{"compound": "cubic CoSi2 (cobalt disilicide)", "space_group": "Fm-3m, No. 225", "system": "B bound to the Co vacancy, B next to 8 Si", "method": "r2SCAN", "remark": "not checked against measurements; the lowest interstitial has a host atom off its site, which may take a high barrier to reach; in the undisturbed crystal it would dissolve less, bind to vacancies much more strongly and perhaps move faster", "interstitial B–vacancy binding energy without zero-point correction (positive = attractive) [eV]": 1.48, "binding energy E_b between the vacancy and the B interstitial (zero-point vibrations included, positive if binding is favourable) [eV]": 1.49}
{"compound": "hexagonal TaN (tantalum(III) nitride)", "space_group": "P-62m, No. 189", "system": "B bound to the Ta vacancy, the lowest of the inequivalent Ta sites, B next to 2 N", "method": "r2SCAN+rVV10 on rescaled r2SCAN geometries", "remark": "not checked against measurements; includes the vacancy's move to another kind of site", "interstitial B–vacancy binding energy without zero-point correction (positive = attractive) [eV]": 2.47, "vacancy trap binding energy for the boron interstitial (attraction positive, r2SCAN ZPVE included) [eV]": 2.49}